DFT results

| crystal | space group | theory | remark | result |
|---|---|---|---|---|
| VPtS4 | #10 | PBE+D3(BJ) | - | density 5.957 g/cm3; mean nearest-neighbor separation 2.373 Å; lattice parameter a 5.117 Å; cell parameter along the b axis 3.407 Å; c 5.984 Å; conventional-cell β 90.07 degrees |
| Zr2WVO8 | #65 | PBEsol | without LO-TO splitting | highest optical phonon frequency at Γ 774 1/cm |